First-principles data

(110)-oriented AgW surface in Cmme, 10.3 Å thick by DFT (PBEsol) → surface energy 2.11 J/m2
Ta6SnAu in Pm-3 by SG4 → volume 17.8 Å³/atom
(11-20)-oriented IrNaS₂ surface in P-3m1, 3.6 Å thick by hybrid DFT (HSE06) → calculated band gap 0.00 eV
HfAuN in I4/mmm, (100) surface, 5.8 Å film by DFT (r2SCAN) (remark: doubtful) → density of states within about 0.2 eV of the Fermi level 0.156 states/eV per atom
magnesium orthogermanate (Mg₂GeO₄) in Fd-3m, copper substituting for germanium, 1-in-8 replacement by r2SCAN0 → calculated widest gap near the Fermi level 3.546 eV, calculated gap between filled and empty levels 3.016 eV, net spin moment of the cell 3 μB, largest spin moment on one atom 1.201 μB [measured: Mg2GeO4 (spinel, Fd-3m): optical gap 5.1 eV (film, spectroscopic ellipsometry)]
Bi₂GeSnTe₅ in R3m by rev-vdW-DF2 → calculated widest gap near the Fermi level 0.269 eV, calculated gap between filled and empty levels 0.269 eV
PSiTa, (100)-oriented slab, ~8 Å thick, indexed on the ordered crystal's axes, outermost Ta replaced by V by DFT-LDA (remark: doubtful) → work function 5.16 eV
laitakarite (Bi₄Se₃), oxygen substituting for selenium (3-fold site), 1-in-12 replacement by r2SCAN+D3(BJ) → substitution energy -0.47 eV
antiperovskite HNa₃Se by DFT (PBEsol) → bulk modulus 28 GPa
InLa₂Pd₆ in P-3m1 by DFT (PBEsol) (remark: without LO-TO splitting) → highest zone-center phonon 236 cm-1
Mn₃S₄Sc in Pm-3m by hybrid DFT (HSE06) (remark: not the ground state; doubtful: it includes the strain energy of another functional's geometry) → formation energy -1.33 eV/atom
BiSe₃Sn in P2₁/m by MS1 (remark: doubtful: it includes the strain energy of another functional's geometry) → formation energy -0.28 eV/atom
(100)-oriented Bi₄SbY₅ surface in Immm, 4.4 Å thick by DFT (r2SCAN) → mean distance to the nearest neighbour 3.011 Å, distance between the film's outermost nuclei 2.762 Å, shortest distance between two atoms 2.954 Å
(11-20)-oriented Au₂SbTe surface in R-3m, 6.1 Å thick by hybrid DFT (HSE06) → work function 4.44 eV
(100)-oriented AgAu₃ surface in I4/mmm, 4.1 Å thick by hybrid DFT (HSE06) → density of states within about 0.2 eV of the Fermi level 0.234 states/eV per atom
P-AlCTi₃, bromine substituting for carbon, 25% Br doping by OFR2 → density of states within about 0.4 eV of the Fermi level 0.807 states/eV per atom